First-principles data

- SnTi2Mg [#123]: DFT-r2SCAN θ_D from elastic constants 412.7 K
- Al2PtRu [#123]: DFT-PBEsol θ_D from elastic constants 451.2 K
- SnIn2GeTe4 [#10]: DFT-PBEsol θ_D from elastic constants 167.8 K
- LaLi2KP2 [#164]: DFT (LDA) θ_D from elastic constants 363.2 K
- Nb5Ta [#12]: DFT-PBEsol θ_D from elastic constants 250.9 K
- AlGa2SbAs2 [#21]: PET-MAD-S 1.6 (machine-learned potential) θ_D from elastic constants 244.6 K
- LaIn2BiS4 [P2/m]: PET-OMat-S (machine-learned potential) θ_D from elastic constants 204.1 K
- Al2SrC2 [#164]: DFT-PBEsol θ_D from elastic constants 702.6 K
- Cd2ZnSeTe2 [I-4m2]: DFT-PBEsol θ_D from elastic constants 186.5 K
- CuGeAsTe [R3m]: DFT-PBEsol θ_D from elastic constants 209.3 K
- SnMg2GeN4 [#31]: DFT-PBEsol θ_D from elastic constants 545.3 K
- YSc2 [#139]: DFT-PBEsol θ_D from elastic constants 283.2 K
- AgPtCa6 [#38]: DFT-PBEsol θ_D from elastic constants 197.4 K
- CoCrTa2 [#225]: DFT-PBEsol θ_D from elastic constants 349.8 K
- ordered Mg0.5Zn0.5La [#123]: vdW-DF2 θ_D from elastic constants 212.7 K
- Rh5Sn3 [Cmmm]: DFT-PBEsol θ_D from elastic constants 359.6 K